Simulation summary

Crystal  Symmetry  Theory  Result
tetragonal Pt₃Sr₄  P4/mmm, No. 123  r²SCAN  width of the hyperbolic energy window 0.00 eV; chroma 14; lightness L* 78; redness (a*) 5; b* value 13; minimum plasma energy over polarizations 1.70 eV
tetragonal AgLi₂Sn₂  I4₁/amd, No. 141  r²SCAN  width of the hyperbolic energy window 0.00 eV; chroma 3; lightness L* 88; redness (a*) 0.00; b* value 3; minimum plasma energy over polarizations 5.57 eV
cubic PdSn₂  Fm3̄m, No. 225  r²SCAN  width of the hyperbolic energy window 0.00 eV; chroma 5; lightness L* 86; redness (a*) -3; b* value 3; minimum plasma energy over polarizations 6.67 eV
tetragonal GaMg₃Sr  P4/nmm, No. 129  r²SCAN  width of the hyperbolic energy window 0.00 eV; chroma 5; lightness L* 84; redness (a*) 3; b* value -5; minimum plasma energy over polarizations 1.92 eV
trigonal Bi₂SnTe₂  P3̄m1, No. 164  r²SCAN+rVV10  width of the hyperbolic energy window 0.00 eV; chroma 3; lightness L* 87; redness (a*) 2; b* value -2; solar absorptance αs (flat surface) 32 %
orthorhombic ScSn₃  Cmcm, No. 63  r²SCAN  width of the hyperbolic energy window 0.00 eV; chroma 4; lightness L* 85; redness (a*) 2; b* value 3; minimum plasma energy over polarizations 3.47 eV
trigonal MoS₆Ta₂  P3m1, No. 156  r²SCAN  width of the hyperbolic energy window 0.33 eV; chroma 13; lightness L* 61; redness (a*) 6; b* value -12; solar absorptance αs (flat surface) 61 %
orthorhombic AgBi₂O₆Sr  Cmmm, No. 65  r²SCAN  width of the hyperbolic energy window 0.00 eV; chroma 8; lightness L* 45; redness (a*) -4; b* value -7; minimum plasma energy over polarizations 2.04 eV
trigonal Cl₆Hg₄Zr  P3̄1m, No. 162  r²SCAN+rVV10  width of the hyperbolic energy window 1.16 eV; chroma 24; lightness L* 65; redness (a*) -2; b* value 24; minimum plasma energy over polarizations 0.69 eV
cubic BaZn₁₃  Fm3̄c, No. 226  r²SCAN  width of the hyperbolic energy window 0.00 eV; chroma 3; lightness L* 86; redness (a*) 1; b* value -2; minimum plasma energy over polarizations 3.56 eV
tetragonal Pd₈Ti  I4/mmm, No. 139  r²SCAN  width of the hyperbolic energy window 0.00 eV; chroma 2; lightness L* 85; redness (a*) 0.00; b* value -2; minimum plasma energy over polarizations 4.83 eV
hexagonal AuGeLu  P6₃mc, No. 186  r²SCAN  width of the hyperbolic energy window 0.00 eV; chroma 5; lightness L* 79; redness (a*) -1; b* value -5; solar absorptance αs (flat surface) 49 %